Computed values

Calculations on Ga2AlAs3 in I-4m2 (+2% biaxial strain in the (001) plane) with r²SCAN yield a lattice constant a of 4.095 Å, a lattice constant c of 16.67 Å, a density of 4.649 g/cm³, a mean distance to the nearest neighbour of 2.472 Å, a shortest distance from As to its first shell of neighbours of 2.470 Å and a longest distance from As to its first shell of neighbours of 2.478 Å.

Calculations on BaHBr2 in No. 10 with GGA-PBEsol yield a mean electronic relative permittivity of 3.521 and a long-wavelength refractive index (mean over directions) of 1.876.

Calculations on Nb6BiSb in Pm-3 with HSEsol yield a calculated band gap of 0.00 eV.

Calculations on Ge5Si2C in No. 35 with r²SCAN (remark: without LO-TO splitting) yield a highest zone-center phonon frequency of 581 cm⁻¹.

Calculations on Sc3Al2N5 in No. 166 (+2% isotropic strain within the (0001) plane) with HSE yield a volume of 10.4 Å³ per atom.

With PET-OMAD-S (machine-learned potential), we obtain for SrPtGa3 in No. 107 a volume of 20.1 Å³ per atom.

Calculations on Cd3HgZn3Te7 in No. 160 with r²SCAN yield a volume of 32.4 Å³ per atom.

Calculations on La5Ag in No. 123 ((110) plane strained biaxially by +3%, remaining dimensions unchanged) with HSE12s yield a density of states within about 0.2 eV of the Fermi level of 1.470 states/eV per atom, an energy relative to the unstrained cell of 11.83 meV/atom and a mean in-plane stress, positive in tension of 1.683 GPa.